Computed values

| compound | space group | functional | remark | electron effective mass [m0] |
|---|---|---|---|---|
| Sc3LuC3 | Cc, No. 9 | hybrid DFT (HSE06) | - | 0.25 |
| HgTlLiTe2 | C2/m, No. 12 | r²SCAN+SOC | - | 0.20 |
| SrBaSbCl | R3m, No. 160 | DFT (r2SCAN) | doubtful | 0.45 |
| Mg3ZnHf4N8 | C2 | DFT (PBEsol) | doubtful: it relaxed to a cell whose proportions differ from the given one's by over 8% | 0.68 |
| NbNaK2O4 | I-4, No. 82 | HSE12s | - | 0.63 |
| 9R-BaSiO3 | - | DFT (PBEsol) | - | 0.41 |
| Ga3AlMn3YO12 | R-3, No. 148 | r²SCAN+rVV10 | not the ground state; doubtful | 7.46 |
| Al2InBAs4 | R3m, No. 160 | HSE12 | - | 0.08 |